Simulation summary

hexagonal AgRbTe [P6_3/mmc, No. 194] / hybrid DFT (HSE06) / calculated band gap 1.3 eV